Simulation summary

Crystal & Symmetry & System & experiment & Functional & Result \\
\hline
zinc-blende aluminum monophosphide & F$\bar{4}$3m & - & Knoop hardness 500 kgf/mm² (zincblende), Debye temperature 687 K (300 K) & GFN1-xTB (tight binding) & Vickers hardness (empirical model) 5.721 GPa; polycrystalline P-wave velocity 7.316 km s⁻¹; v$_{t}$ (polycrystal) 4.114 km s⁻¹; θ$_{D}$ from the mean sound velocity 490.2 K \\
trigonal AlNi$_{2}$ & P$\bar{3}$m1 & +3% uniaxial strain along [11-20] & - & PBEsol & average volume per atom 11.2 Å3/atom \\
rhombohedral NbTa$_{3}$TiC$_{5}$ & R3m & -1% uniaxial strain along [0001] & - & PET-OMat-S (machine-learned potential) & strain energy per atom 1.311 meV per atom; uniaxial normal stress (compression negative) -3.777 GPa \\
tetragonal ordered Cd$_{0.2}$Zn$_{0.8}$Se & I$\bar{4}$m2 & +1.5% shear strain between [110] and [001] & - & PBEsol & directional harmonic mean hole mass ⟨1/m$_{h}$*⟩⁻¹ 0.210 m₀ \\